Simulation summary

* delafossite AgInO₂ (R3̄m, rhombohedral), (0001) biaxial strain, ε = +1%: DFT-PBEsol out-of-plane strain normal to (0001) -0.566 %